Calculated properties

| compound | method | remark | migration barrier of the P interstitial or interstitialcy (along [1-10]) [eV] | migration barrier of the P interstitial or interstitialcy (along [11-2]) [eV] |
|---|---|---|---|---|
| P diffusion along the bcc Mo Σ3[1$\bar{1}$0](111) STGB | DFT-PBEsol | the same calculation in r2SCAN missed its lab check | 2.24 | 2.24 |